At the HISS level, interstitial O near the interface of Hf0.5Zr0.5O2/SiO2 on Si(001) (2.8 Å into the amorphous Hf0.5Zr0.5O2 from interface 2, the first interface of SiO2 with Hf0.5Zr0.5O2, bonded to 2 Hf + 1 Zr at charge -2, Fermi level at the VBM of Si, against O2 molecules) (remark: one site in one model; the defect moves or rebonds away from this site; not checked against measurements) shows an E_form(q = -2) of -2.12 eV.
According to r2SCAN with a full core hole, an O atom (neighbours Ga at 1.93 Å (which has 5 O), Zn at 2.00 Å (4 O), In at 2.10 Å (5 O)) in amorphous In-Ga-Zn oxide (In:Ga:Zn = 2:1:2) (defect-free, quenched sample 7, 1 eV broadening, energy scale calibrated to ZnO's measured peak) (remark: such values missed their lab check; a learned potential made the glass) has an O K-edge absorption threshold (taken at a cross-section of 0.25 Mb) of 531.70 eV, an O K-edge absorption centroid position in the 528–548 eV window of 538.68 eV, an O K-edge XAS peak position (1st of 3 peaks) of 534.1 eV, an O K-edge NEXAFS peak energy (2nd peak out of 3) of 538.1 eV and a hν at O K-edge XAS peak 3 of 3 of 540.4 eV.
According to r2SCAN molecular dynamics, the recoil ejection of Zn(OH2) from the surface of OH-bearing amorphous InGaZnO4 in reconstructed form, with HF added at 5.2 per nm² (14.45 eV recoil of Zn(OH2) as a whole along the outward surface normal, 2 Zn-O and 2 Zn-F bonds to the surface, Zn 2.09 Å below the highest atom, 1.16 nm² cell, 0 K, single trajectory, departing fragment = kicked atoms plus any ligands still attached, minus any atoms that broke away) (remark: may be off, as the trajectory didn't conserve energy well; a learned potential made the glass) has a kinetic energy of the departing fragment along the surface normal at t = 8.8 fs of 13.95 eV, a kinetic energy of the departing fragment along the surface normal at t = 17.8 fs of 12.58 eV, a kinetic energy of the departing fragment along the surface normal at t = 28.3 fs of 10.35 eV, a kinetic energy of the departing fragment along the surface normal at t = 38.8 fs of 7.89 eV, a kinetic energy of the departing fragment along the surface normal at t = 52.3 fs of 5.09 eV and a kinetic energy of the departing fragment along the surface normal at t = 68.8 fs of 2.66 eV.
At the r2SCAN ΔSCF level, the silicon–fluorine complex (Si_C–F_i) in 4H-SiC (4H polytype, charge +1, on the C site with 4 Si at 1.89 Å, atom: F with 2 Si at 1.64 to 1.67 Å, part of the defect) (remark: such values missed their lab check, which had only other elements) shows a F 1s core-level binding energy shift relative to substitutional F on the C site in charge state +1 of 0.41 eV, an initial-state term of ΔEB(F 1s) (reference: F on the C site, defect charge +1) of 0.01 eV and a final-state contribution to the F 1s core-level shift relative to F on the C site in charge state +1 of 0.40 eV.